r2SCAN meta-GGA predicts that rhombohedral HfKS2 [#166] (remark: doubtful: two programs disagree under PBEsol) has an average volume per atom of 22 A^3/atom. PET-MAD-S 1.6 (machine-learned potential) gives monoclinic UCsO3Br [#11] (uniaxially strained by +1% along [010]) an average volume per atom of 24 A^3/atom. DFT (PBEsol) predicts that orthorhombic Sn2SeS3 [#26] has an average volume per atom of 22 A^3/atom. r2SCAN meta-GGA gives orthorhombic AuAgCa2As2 [#51] an average volume per atom of 22 A^3/atom.